{"compound": "Ge1 S3 Si1", "space_group": "P21/c, No. 14", "system": "vacancy on the Si sublattice (V_{Si})", "method": "r2SCAN+rVV10 with HSE06 band edges", "remark": "further charges may be stable", "no-phonon line energy for electron trapping by the defect in charge state -1 [eV]": 1.86, "Franck–Condon relaxation energy on electron trapping by the -1 charge state [eV]": 0.56, "average phonon energy for electron capture in charge state -1 [meV]": 37, "HR factor S, lower limit (e⁻ capture, charge state -1)": 15.1, "classical CC-diagram barrier to nonradiative electron trapping by a defect of charge -1 [eV]": 0.75, "luminescence peak if a centre of charge -1 captures an electron radiatively [eV]": 1.30}
{"compound": "MgCdZn2Se4", "space_group": "I-42m", "system": "Mg vacancy", "method": "r2SCAN+rVV10 with HSE06 band edges", "remark": "further charges may be stable", "no-phonon line energy for electron trapping by the defect in charge state -1 [eV]": 1.22, "Franck–Condon relaxation energy on electron trapping by the -1 charge state [eV]": 0.43, "average phonon energy for electron capture in charge state -1 [meV]": 17, "HR factor S, lower limit (e⁻ capture, charge state -1)": 25.7, "classical CC-diagram barrier to nonradiative electron trapping by a defect of charge -1 [eV]": 0.36, "luminescence peak if a centre of charge -1 captures an electron radiatively [eV]": 0.79}
{"compound": "Sr2NdTaO6", "space_group": "P21/c", "system": "Ti on Ta's site", "method": "r2SCAN with HSE06 band edges", "remark": "further charges may be stable", "no-phonon line energy for electron trapping by the defect in charge state 0 [eV]": 4.08, "Franck–Condon relaxation energy on electron trapping by the 0 charge state [eV]": 1.03, "average phonon energy for electron capture in charge state 0 [meV]": 53, "HR factor S, lower limit (e⁻ capture, charge state 0)": 19.4, "classical CC-diagram barrier to nonradiative electron trapping by a defect of charge 0 [eV]": 2.26, "luminescence peak if a centre of charge 0 captures an electron radiatively [eV]": 3.05}
{"compound": "CuPt-ordered InGaP2", "space_group": "R3m, No. 160", "system": "Ga self-interstitial (Ga_{i})", "method": "r2SCAN with HSE06 band edges", "remark": "further charges may be stable", "no-phonon line energy for electron trapping by the defect in charge state +2 [eV]": 0.91, "Franck–Condon relaxation energy on electron trapping by the +2 charge state [eV]": 0.24, "luminescence peak if a centre of charge +2 captures an electron radiatively [eV]": 0.66, "emission bandwidth at 300 K for electron capture by a center of charge +2 [eV]": 0.27}